[r²SCAN] Mg3MoN3 [Cmcm], (001) surface, ending in Mg3MoN3 over Mg3MoN3: surface formation energy = 1.02 J/m²
[r2SCAN+rVV10] monoclinic Bi1 In3 Te1 [P2_1/m]: ΔE_f = -0.11 eV atom⁻¹
[r²SCAN] (100)-oriented monoclinic Co1 Ni3 Si4 surface [P2_1/m], top layer a half layer of Si, then 2 Ni: workfunction = 4.83 eV
[r²SCAN] zircon-type ZrSiO4, Al_i diffusion, 3+ charge state: migration energy along [0 0 1] = 0.51 eV, upper bound on the 3D migration barrier = 2.09 eV